compound  case  functional  remark  result
HF adsorbed on chlorinated α-Al2O3(0001), with 5.1 terminal Cl and 5.1 bridging OH per nm²  non-dissociative adsorption, θ = 0.73 nm⁻²  r²SCAN+rVV10  -  shortest O-H···F hydrogen bond length, from surface H to acceptor F 1.67 Å; largest change in F-H bond length on adsorption 0.030 Å
HF adsorbed on amorphous SiO2 with 4.1 F per nm²  non-dissociative adsorption, θ = 0.69 nm⁻²  r²SCAN+rVV10  one small patch, and a learned potential made the glass; the surface is metastable, as it has a lower form  shortest donor-H-to-acceptor distance in F-H···O hydrogen bonds from the adsorbate 1.72 Å; largest change in F-H bond length on adsorption 0.018 Å